Computed values

inward diffusion of Cl at the Co/Si-terminated CoSi(100) surface, 1.3 Cl atoms/nm², from its most stable site on the surface to that 2.15 to 4.3 Å deep by r2SCAN+rVV10 on rescaled rev-vdW-DF2 geometries (remark: not checked against measurements; the slab may have a lower magnetic state; a lower route may have been missed; the saddle leads to a state with a displaced host atom) -> effective barrier for the overall process, ZPE not included 10.62 eV
bare (10-10) face of GaN, C atom (in C3H7O; bonded to 3 H and C; C-C 1.52 Å) of reacted iPrOH (split into C3H7O (on Ga) and H (on N)), at a coverage of 1.01/nm² by r2SCAN on r2SCAN+rVV10 geometries (remark: other products may be lower) -> ground-state Bader charge of C 0.05 e, final-state partial charge on C from Bader analysis, including the charge of the core hole -1.09 e, adsorbate Bader electron gain in the core-hole state (overstates charge transfer) 0.14